Simulation summary

crystal & case & method & remark & result \\
\hline
hydroxylated α-cristobalite SiO$_2$(101) (single silanols, 4.9 OH/nm²) & N atom (in C9H17N2O3Zr; bonded to 2 C and Zr; accepting an H bond from O; one of 2 alike) of the adsorbed product of the step O-Zr(C5H5)(NMe2)2* + O3 → O-Zr(C5H5)(NMe2)(NMeCH2-OOOH)* (earlier: ZrCp(NMe2)3 binds at O-H and loses NMe2 as HNMe2), areal coverage of 0.61 per square nanometer & r2SCAN+rVV10 & the product may have lower forms & nitrogen–carbon bond length 1.46 angstrom; nitrogen–zirconium bond length 2.13 angstrom; H···acceptor distance of the hydrogen bond accepted from O 1.57 angstrom; vertical distance above the highest heavy atom of the adsorbate-free surface 2.0 angstrom \\
hydroxylated m-HfO$_2$($\bar{1}$11) slab with 2.3 singly coordinated and 2.3 bridge-bonded OH groups per nm² of surface & N atom (in C10H24MoN3; bonded to C and Mo) of the adsorbed product of the step O-H* + Mo(NtBu)2(NMe2)2 → O-Mo(NtBu)2(NMe2)* + HNMe2, areal coverage of 0.76 per square nanometer & r2SCAN+rVV10 & the product may have lower forms & nitrogen–carbon bond length 1.44 angstrom; nitrogen–molybdenum bond length 1.74 angstrom; vertical distance above the highest heavy atom of the adsorbate-free surface 2.4 angstrom \\